First-principles data

According to GGA-PBE, HNiTa (space group No. 38) has an E_f of 0.0 eV atom⁻¹. According to LAK, LuO8ScTa2 (space group No. 82) has a CBM effective mass of 2.67 m_e. At the GGA-PBEsol level, ordered Ba0.5Sr0.5MoO3 (space group No. 123) (biaxial ε∥ = +1%, (110) plane) shows a lattice strain Δd/d0 of the (110) planes of -0.798 %. According to GGA-PBE, Be3HgS3Se (space group No. 156) has a Hill-averaged shear modulus GH of 32.86 GPa, a Young's modulus (Voigt–Reuss–Hill average) of 85.64 GPa, a C11 of 118.2 GPa, a C12 of 43.34 GPa and a C13 of 39.04 GPa.